Computed values

- intermediate of the aqueous Al(NH2)2(NH3)-NHAl(NH2)2(NH3) + HF2⁻ reaction (Al–N cleavage, AlN cluster model), 3 further explicit waters, etchant at 1 mol/L, a path on which the metal first binds the new group; at this point: with the bond whole and a new group other than water on the metal: B3LYP-D4/C-PCM Al–N distance to the leaving group 2.017 Å